1. MgZr6Zn2 (space group C2/m): r2SCAN interband ε2 (3 eV) 17, interband ε2 (5 eV) 7.8
2. Pd$_{3}$Au$_{4}$Zn$_{4}$ (space group Immm): r2SCAN interband ε2 (0.5 eV) 95, interband ε2 (0.75 eV) 47, interband ε2 (1 eV) 27, interband ε2 (1.25 eV) 19, interband ε2 (1.5 eV) 13, interband ε2 (2 eV) 8.2
3. V$_{2}$CrRu (space group Fm$\bar{3}$m): r2SCAN interband ε2 (3 eV) 27, interband ε2 (5 eV) 11
4. Cu$_{3}$Ag (space group Pmma): r2SCAN interband ε2 (0.5 eV) 23, interband ε2 (0.75 eV) 5.6, interband ε2 (1 eV) 2.2, interband ε2 (1.25 eV) 1.0, interband ε2 (1.5 eV) 0.58, interband ε2 (2 eV) 5.7
5. Ba$_{2}$IrPdGe (space group P4/nmm): r2SCAN interband ε2 (0.5 eV) 30, interband ε2 (0.75 eV) 20, interband ε2 (1 eV) 12, interband ε2 (1.25 eV) 17, interband ε2 (1.5 eV) 14, interband ε2 (2 eV) 12
6. SrZnGaAl$_{2}$ (space group Imm2): r2SCAN interband ε2 (0.5 eV) 20, interband ε2 (0.75 eV) 34, interband ε2 (1 eV) 24, interband ε2 (1.25 eV) 19, interband ε2 (1.5 eV) 21, interband ε2 (2 eV) 27
7. Mg$_{2}$Zn$_{2}$In (space group Cmmm): r2SCAN interband ε2 (0.5 eV) 84, interband ε2 (0.75 eV) 45, interband ε2 (1 eV) 39, interband ε2 (1.25 eV) 30, interband ε2 (1.5 eV) 21, interband ε2 (2 eV) 26
8. Sc$_{2}$CuIn (space group Fm$\bar{3}$m): r2SCAN interband ε2 (3 eV) 9.8, interband ε2 (5 eV) 7.8